[r2SCAN] an O vacancy with added 2 F near the interface of orthorhombic HfO2(100) on amorphous SiO2, 0.7 Å into the orthorhombic HfO2 from interface 1 (remark: one site in one model; shallow levels aren't counted; includes a wider rearrangement of the stack): stable charge with the Fermi level at the VBM of orthorhombic HfO2 = 2 e, stable charge with the Fermi level at the CBM of orthorhombic HfO2 = 0.00 e